Simulation summary

| formula | space group | system | theory | remark | result |
|---|---|---|---|---|---|
| WMo5N6 | R32 | Zr substituting for Mo (site 1 of 3), 1 in 20 | DFT (r2SCAN) | - | lattice constant a 4.971 Å; lattice constant c 17.12 Å; mean distance from the doped site to its 6 nearest neighbours 2.237 Å; change in volume per atom 0.792 % |
| cubic CIn2La6O | Fm-3m | Sc_In center, 1/8 substitution | DFT (r2SCAN) | - | lattice constant a 10.36 Å; mean distance from the doped site to its 12 nearest neighbours 3.650 Å; change in volume per atom 0.587 % |
| orthorhombic barium zinc oxide BaZn2O3 | Immm | - | DFT (r2SCAN) | - | lattice constant a 3.531 Å; lattice constant b 4.310 Å; lattice constant c 10.47 Å |
| orthorhombic zirconium palladium phosphide Zr3Pd4P4 | Immm | S_P center (8-fold site), 1/12 substitution | DFT (r2SCAN) | - | lattice constant a 3.634 Å; lattice constant b 7.497 Å; lattice constant c 12.96 Å; mean distance from the doped site to its 2 nearest neighbours 2.422 Å; change in volume per atom 0.282 % |
| actinium platinum iodide AcPtI | - | atomically thin sheet | hybrid DFT (HSE06) | - | lattice constant a 4.573 Å |
| Nb2AsP | Pc | Ta substituting for Nb (next to 1 As and 5 P), 1 in 16 | DFT (PBEsol) | - | lattice constant a 4.780 Å; lattice constant b 9.551 Å; lattice constant c 6.207 Å; mean distance from the doped site to its 6 nearest neighbours 2.557 Å; change in volume per atom -0.053 % |
| monoclinic titanium niobium carbide Ti3Nb2C4 | C2/m | - | DFT (r2SCAN) | - | lattice constant a 10.22 Å; lattice constant b 3.110 Å; lattice constant c 7.551 Å |
| tetragonal YMn2Pd9 intermetallic | P4/mmm | - | DFT (r2SCAN) | not the ground state | lattice constant a 3.988 Å; lattice constant c 11.80 Å |
| orthorhombic silver bismuth tin sulfide AgBiSnS4 | Imma | Si_Sn center, 1/4 substitution | DFT (r2SCAN) | - | lattice constant a 7.638 Å; lattice constant b 7.885 Å; lattice constant c 11.15 Å; mean distance from the doped site to its 6 nearest neighbours 2.385 Å; change in volume per atom -2.627 % |
| tetragonal copper mercury tin telluride Cu2HgSnTe4 | I-42m | Mn_Cu center, 1/8 substitution | DFT (r2SCAN) | - | lattice constant a 6.334 Å; lattice constant c 12.33 Å; mean distance from the doped site to its 4 nearest neighbours 2.727 Å; change in volume per atom 1.633 % |
| monoclinic Ge2SSe7Sn2 | Pm | B_Ge center (next to 2 S and 4 Se), 1/4 substitution | rVV10 | - | lattice constant a 6.678 Å; lattice constant b 3.914 Å; lattice constant c 11.74 Å; change in volume per atom 2.651 % |
| RuNi4Al5 | P4/m | - | DFT (PBEsol) | - | lattice constant a 6.415 Å; lattice constant c 2.930 Å; density 6.482 g/cm³; mean distance to the nearest neighbour 2.488 Å; shortest distance between two atoms 2.476 Å |
| cubic NbCo4Ag intermetallic | F-43m | - | DFT (r2SCAN) | - | lattice constant a 6.758 Å |
| Al2AsSb | I-42d | Ga substituting for Al, 5% Ga | hybrid DFT (HSE06) | - | lattice constant a 5.927 Å; lattice constant c 11.81 Å; mean distance from the doped site to its 4 nearest neighbours 2.566 Å; change in volume per atom -0.063 % |
| NbNi4Al5 | P4/mmm | - | DFT (r2SCAN) | - | lattice constant a 2.855 Å; lattice constant c 15.58 Å |
| tetragonal CaMg2Au2 intermetallic | I4/mmm | Cd_Ca center, 1/5 substitution | DFT (r2SCAN) | - | lattice constant a 4.211 Å; lattice constant c 12.35 Å; mean distance from the doped site to its 8 nearest neighbours 3.235 Å; change in volume per atom -1.485 % |
| hexagonal vanadium nickel gallium carbide V4NiGaC2 | P-6m2 | Sn_Ga center, 1/4 substitution | DFT (r2SCAN) | - | lattice constant a 2.899 Å; lattice constant c 12.60 Å; mean distance from the doped site to its 12 nearest neighbours 2.823 Å; change in volume per atom 1.583 % |
| ZrZn3 | Pm-3m | Ta substituting for Zr, 1 in 8 | DFT (r2SCAN) | - | lattice constant a 4.015 Å; mean distance from the doped site to its 12 nearest neighbours 2.791 Å; change in volume per atom -1.458 % |
| monoclinic Mo2SeTe7W2 | Cm | - | r2SCAN+rVV10 | - | lattice constant a 28.90 Å; lattice constant b 3.514 Å; lattice constant c 6.088 Å; density 8.416 g/cm³; mean distance to the nearest neighbour 2.679 Å; mean distance from Se to its 3 nearest neighbours 2.558 Å |
| orthorhombic Al2As3Ga2Sb | Cmm2 | - | DFT (r2SCAN) | - | lattice constant a 8.196 Å; lattice constant b 8.204 Å; lattice constant c 5.793 Å |
| monoclinic copper cobalt chromium oxide Cu2CoCrO4 | C2/m | Cl_O center (next to 3 Co and 1 Cu), 1/16 substitution | DFT (PBEsol) | - | lattice constant a 4.944 Å; lattice constant b 2.923 Å; lattice constant c 11.53 Å; mean distance from the doped site to its 4 nearest neighbours 2.102 Å; change in volume per atom 3.797 % |
| monoclinic aluminum titanium oxide Al4TiO8 | C2/m | Ge_Al center (4-fold site), 1/12 substitution | DFT (r2SCAN) | - | lattice constant a 11.79 Å; lattice constant b 2.928 Å; lattice constant c 9.335 Å; mean distance from the doped site to its 4 nearest neighbours 1.759 Å; change in volume per atom 0.826 % |
| TaMoC2 | P-3m1 | B substituting for C, 1 in 18 | DFT (r2SCAN) | - | lattice constant a 3.030 Å; lattice constant c 5.618 Å; mean distance from the doped site to its 6 nearest neighbours 2.277 Å; change in volume per atom 0.713 % |
| tetragonal MoPd2 intermetallic | I4/mmm | - | DFT (r2SCAN) | - | lattice constant a 2.739 Å; lattice constant c 11.94 Å |